Calculated properties

Compound	System	Method	Remark	Ru-Ru bond length (min) [Å]	Longest Ru–Ru bond length [Å]	Ru–Cl bond length to the adsorbate [Å]
clean (0001) surface of ruthenium	surface Ru atom (bonded to 9 Ru, and to Cl of the adsorbate; level with the adsorbate-free surface's top heavy atom; one of 6 alike) beside the adsorbed product of the step TiCl3* → TiCl2* + Cl* (earlier: TiCl4 dissociates at its bond to Cl), coverage = 0.99/nm2	r2SCAN+rVV10	the product may have lower forms	2.57	2.75	2.48